First-principles data

According to hybrid DFT (HSE06), RuAlCl₆ (R3̄m) (ε = +2% along [0001], all other strain components zero) (remark: not the ground state) has a theoretical electronic band gap of 2.26 eV.